Relaxed structures from a DFT study of the gas-phase oxidative addition CuI + CH3OH → CuH(CH3O)I

They can include metastable forms and fragments. Learned potentials proposed many of the starting structures.

A free molecule (1 C, 1 Cu, 4 H, 1 I and 1 O atoms, triplet), relaxed in ωB97X-D3(BJ):
8
pbc="F F F"
Cu 1.466 0.401 0.242
C -1.181 -0.51 -0.093
H -1.389 -0.822 -1.133
H -1.415 0.559 0.043
H -1.833 -1.116 0.564
O 0.142 -0.832 0.227
H 1.382 1.04 1.67
I 2.829 1.279 -1.521
